DFT results

| compound | space group | system | method | remark | E_form [eV] |
|---|---|---|---|---|---|
| CsPdTe | No. 12 | neutral palladium vacancy, 36-atom cell, chemical potentials of the pure elements | DFT (r2SCAN) | - | 0.5 |
| NaYP2S6 | No. 2 | neutral yttrium vacancy, 40-atom cell, chemical potentials of the pure elements | MACE-MPA-0 (machine-learned potential) | - | 7.5 |
| BaHSI | P63mc | neutral S vacancy, 32-atom cell, from the pure elements | DFT (PBEsol) | - | 2.1 |
| Ga3Al3As2Sb4 | No. 25 | neutral aluminum vacancy (next to 2 As and 2 Sb), 24-atom cell, chemical potentials of the pure elements | optPBE-vdW | doubtful: it includes the strain energy of another functional's geometry | 2.1 |